According to MEAM (force field), a (111) slab of L12 Pt₃Ni (film 9.0 angstroms in thickness) (remark: not the ground state) has a surface formation energy of 1.7 J/m2.

At the PET-MAD-S 1.6 (machine-learned potential) level, a (111) slab of cubic PdCd₃ (Pm3̄m) (film 7.2 angstroms in thickness) shows a surface formation energy of 0.7 J/m2.

At the PET-OMat-S (machine-learned potential) level, the (110) surface of B2 FeRh (Pm-3m) (6.3 Å film) shows a surface formation energy of 1.9 J/m2.

According to LDA, a (100) slab of monoclinic TiW₃ (C2/m) (film 13.4 angstroms in thickness) (remark: doubtful: it includes the strain energy of another functional's geometry) has a surface formation energy of 3.5 J/m2.

At the r²SCAN level, a (112̄0) slab of rhombohedral HgZnSSe (R3m) (film 8.1 angstroms in thickness) (remark: doubtful: it includes the strain energy of another functional's geometry) shows a surface formation energy of 0.3 J/m2.

At the PET-OMAD-S (machine-learned potential) level, the (10-10) surface of Cs2ClBr (R-3m) (5.9 Å film) shows a surface formation energy of 0.1 J/m2.

According to MACE-MPA-0 (machine-learned potential), a (001) slab of orthorhombic NaMgF₃ (Pnma) (film 10.7 angstroms in thickness) has a surface formation energy of 0.7 J/m2.

At the r²SCAN level, a (112̄0) slab of trigonal SnSi₃C₂Ge₂ (P3m1) (film 9.1 angstroms in thickness) shows a surface formation energy of 0.9 J/m2.

According to PBEsol, a (010) slab of orthorhombic CsPbBr₃ (film 4.5 angstroms in thickness) has a surface formation energy of 0.1 J/m2.

At the PBEsol level, the (110) surface of HgTe (F-43m) (9.2 Å film) shows a surface formation energy of 0.2 J/m2.

According to PBE+D4, a (112̄0) slab of trigonal CdZnS₂ (P3m1) (film 5.9 angstroms in thickness) (remark: doubtful: it includes the strain energy of another functional's geometry) has a surface formation energy of 0.5 J/m2.

At the PBE level, a (110) slab of half-Heusler ScAuSn (film 4.6 angstroms in thickness) shows a surface formation energy of 1.1 J/m2.

According to PW91, a (110) slab of alpha-Li₂O (film 11.5 angstroms in thickness) (remark: doubtful: it includes the strain energy of another functional's geometry) has a surface formation energy of 0.9 J/m2.

According to MACE-MPA-0 (machine-learned potential), the (10-10) surface of MnSb (P63/mmc) (10.3 Å film) has a surface formation energy of 0.7 J/m2.

At the r²SCAN level, a (101̄0) slab of rhombohedral Li₂RhPtGa₄ (R3̄m) (film 5.0 angstroms in thickness) shows a surface formation energy of 1.0 J/m2.

According to PBEsol, a (112̄0) slab of rhombohedral HgPbSTe (R3m) (film 7.2 angstroms in thickness) has a surface formation energy of 0.2 J/m2.